r2SCAN+rVV10 run on P2TeS6 [R3] finished: cell volume per atom = 24 Å³/atom